{"formula": "Ti3Mo", "sg": "Fm-3m", "xc": "PBE", "volume per atom [Å³/atom]": 16.6}
{"formula": "LiHgBi", "sg": "F-43m", "xc": "r2SCAN", "volume per atom [Å³/atom]": 26.4}
{"formula": "AlB2-type ScZn2", "xc": "r2SCAN", "volume per atom [Å³/atom]": 17.1}
{"formula": "Co3PtN", "sg": "Pm-3m", "xc": "r2SCAN", "volume per atom [Å³/atom]": 10.9}